First-principles data

crystal; space group; system; theory; remark; result
monoclinic hafnium dioxide; -; Moᵢ, total magnetic moment 2 μB for q = +4 and 1 μB for q = +3; DFT (r2SCAN); "the spin is unsure; an unsure charge correction"; "mass-weighted atomic displacement between the relaxed +4 and +3 charge states 1.87 amu^½ Å; maximum displacement of any atom between the q = +4 and q = +3 geometries 0.08 angstrom"
carbon; Fd3̄m; Cu_C, total magnetic moment 2 μB for q = +1 and 3 μB for q = 0; DD-r2SCAN; the spin is unsure; "mass-weighted atomic displacement between the relaxed +1 and 0 charge states 0.84 amu^½ Å; maximum displacement of any atom between the q = +1 and q = 0 geometries 0.09 angstrom"
β-silicon nitride; -; Feᵢ, N↑ − N↓ equivalent to 3 μB at q = -1 and 2 μB at q = -2, higher-lying local minimum at q = -2; HISS; -; "mass-weighted atomic displacement between the relaxed -1 and -2 charge states 1.89 amu^½ Å; maximum displacement of any atom between the q = -1 and q = -2 geometries 0.27 angstrom"
wurtzite AlN; P63mc; C on N's site, net spin 0 μB at charge +5 and 1 μB at charge +4, in a metastable form at charge +4; DFT (r2SCAN); "it has rearranged away from the named sites; an unsure charge correction; one charge would lose its carrier to a band"; "mass-weighted atomic displacement between the relaxed +5 and +4 charge states 2.17 amu^½ Å; maximum displacement of any atom between the q = +5 and q = +4 geometries 0.24 angstrom"
silicon; -; Mn_Si, total magnetic moment 3 μB for q = 0 and 4 μB for q = -1; DFT (r2SCAN); may be a broken-symmetry spin state; "mass-weighted atomic displacement between the relaxed 0 and -1 charge states 1.42 amu^½ Å; maximum displacement of any atom between the q = 0 and q = -1 geometries 0.08 angstrom"
N vacancy near the interface of SiO₂ on Si₃N₄; -; a-Si₃N₄ side, 0.7 Å from interface 1, site with 3 Si nearest neighbors; hybrid DFT (HSE06); "one site in one model; the defect moves or rebonds away from this site; this method missed its lab check; includes rebonding"; ΔQ between the relaxed geometries of charge states +1 and -1 18.1 amu^½ Å
zinc-blende SiGe; F4̄3m; Ni_Si, atomically ordered alloy, net magnetization 2 μB/cell (q = 0), 1 μB/cell (q = -1); DD-r2SCAN; "the same atoms are lower as another defect; the spin is unsure"; "mass-weighted atomic displacement between the relaxed 0 and -1 charge states 2.82 amu^½ Å; maximum displacement of any atom between the q = 0 and q = -1 geometries 0.19 angstrom"
HfZrO4; Pc; Co on Hf's site, net spin 3 μB at charge -2 and 2 μB at charge -3; hybrid DFT (HSE06); -; "mass-weighted atomic displacement between the relaxed -2 and -3 charge states 4.84 amu^½ Å; maximum displacement of any atom between the q = -2 and q = -3 geometries 0.53 angstrom"
gallium(III) phosphide; -; Zn_Ga-O_P, total magnetic moment 1 μB for q = -1 and 0 μB for q = -2; HISS; "one charge is never the lowest (negative U); the pair isn't bound at some charges"; "mass-weighted atomic displacement between the relaxed -1 and -2 charge states 9.50 amu^½ Å; maximum displacement of any atom between the q = -1 and q = -2 geometries 0.96 angstrom"
baddeleyite (zirconium oxide); -; Al_Zr, total magnetic moment 1 μB for q = 0 and 0 μB for q = -1; DD-r2SCAN; the same atoms are lower as another defect; "mass-weighted atomic displacement between the relaxed 0 and -1 charge states 2.84 amu^½ Å; maximum displacement of any atom between the q = 0 and q = -1 geometries 0.25 angstrom"
oxygen interstitial near the heterointerface of an amorphous Al₂O₃ film on amorphous InGaZn₄O₇; -; d = 5.4 Å from interface 2 into a-Al₂O₃, bonding: 1 O (q = +2), 4 Al (q = -2); hybrid DFT (HSE06); "one site in one model; the glass itself may hold the carrier; the defect moves or rebonds away from this site; not converged with the cell's size; its depth differs with its charge; this method missed its lab check; includes rebonding"; ΔQ between the relaxed geometries of charge states 0 and -2 21.8 amu^½ Å
4H-silicon carbide; P6₃mc; V_C, C site with quasi-cubic stacking, spin magnetic moments of 1 μB in the +1 charge state and 0 μB in the 0 charge state, with the 0 state in a metastable atomic configuration; HISS; -; "mass-weighted atomic displacement between the relaxed +1 and 0 charge states 1.87 amu^½ Å; maximum displacement of any atom between the q = +1 and q = 0 geometries 0.17 angstrom"
gallium(III) nitride; -; Ag_Ga, N↑ − N↓ equivalent to 1 μB at q = -1 and 0 μB at q = -2, higher-lying local minimum at q = -1; DD-r2SCAN; -; "mass-weighted atomic displacement between the relaxed -1 and -2 charge states 1.13 amu^½ Å; maximum displacement of any atom between the q = -1 and q = -2 geometries 0.10 angstrom"
α-quartz silicon dioxide; P3₂21; Naᵢ, N↑ − N↓ equivalent to 1 μB at q = 0 and 0 μB at q = -1, higher-lying local minimum at q = -1; HISS; one charge is never the lowest (negative U); "mass-weighted atomic displacement between the relaxed 0 and -1 charge states 7.37 amu^½ Å; maximum displacement of any atom between the q = 0 and q = -1 geometries 1.07 angstrom"
zinc-blende ZnS; F4̄3m; Sn_Zn, total magnetic moment 1 μB for q = +1 and 0 μB for q = 0; hybrid DFT (HSE06); -; "mass-weighted atomic displacement between the relaxed +1 and 0 charge states 5.71 amu^½ Å; maximum displacement of any atom between the q = +1 and q = 0 geometries 0.37 angstrom"
oxygen vacancy near the a-SiO₂/a-InGaZnO₄ interface; -; a-SiO₂ side, 5.6 Å from interface 2, site with 2 Si nearest neighbors; hybrid DFT (HSE06); "one site in one model; one charge is only metastable; not converged with the cell's size; this method missed its lab check; includes rebonding"; ΔQ between the relaxed geometries of charge states +2 and +1 18.8 amu^½ Å